Au$_{2}$AgPd$_{7}$Sn$_{2}$ (space group Cm); DFT (PBEsol) (remark: doubtful); AuAg$_{4}$Sn–AuPd$_{4}$Sn mixing energy (Amm2 endmembers as reference): -15.34 meV per atom